First-principles data

- a-InGaZnO4 obtained at a quenching rate of 270 K ps⁻¹, In atom (neighbours O at 2.09, 2.10, 2.15, 2.18 and 2.27 Å; nearest metal Ga at 3.15 Å; 2.42 Å from the defect) at an O vacancy (charge +1; the missing O was bonded to 2 In and 2 Zn; nearest metals Zn at 1.8 Å, In at 2.0 Å, Zn at 2.1 Å, In at 2.4 Å and Ga at 3.4 Å): r²SCAN (remark: not checked against measurements; a learned potential made the glass; it may ionize in a larger cell; this method's Ga and In couplings were 30 to 70% too small in two measured radicals; the isotropic part lacks core polarization; this form is never the stable one in HSE06) isotropic ¹¹⁵In hyperfine coupling 243 MHz, principal ¹¹⁵In hyperfine value (smallest in size) 239 MHz, principal ¹¹⁵In hyperfine value (middle in size) 241 MHz, principal ¹¹⁵In hyperfine value (largest in size) 250 MHz
- a-In–Ga–Zn–O with cation ratio In:Ga:Zn = 3:1:1, In atom (neighbours O at 2.12, 2.14, 2.15, 2.22 and 2.34 Å; H at 1.80 Å; nearest metal Zn at 3.10 Å; 1.8 Å from the defect) at interstitial H (charge -1; as H on metal; nearest metals In at 1.8 Å, In at 2.2 Å, Ga at 2.9 Å, In at 3.0 Å and Zn at 3.7 Å): LAK on r2SCAN geometries (remark: such values missed their lab check, which had only other elements; a learned potential made the glass; usually not the lowest form at this charge; includes a lasting rearrangement of the glass) quadrupole coupling C_Q of ¹¹⁵In -245 MHz, field-gradient asymmetry η 0.49